Calculated properties

Crystal & Space group & System & Functional & Result \\
\hline
Mg2Cd2STe3 & Pmm2 & In substituting for Cd (next to 4 Te), 1 in 8 & MACE-MPA-0 (machine-learned potential) & substitution energy 0.49 eV \\
AlAg$_3$ & Pm-3m & - & r2SCAN & density of states within about 0.4 eV of the Fermi level 0.286 states/eV per atom \\
graphite (C) & P6$_3$/mmc & freestanding sheet, 2L & LDA & cleavage energy 0.15 J/m2 \\
Sc$_4$In$_2$GaAlN$_8$ & Cm & - & PET-MAD-S 1.6+D3(BJ) (machine-learned potential) & bulk modulus 217 GPa \\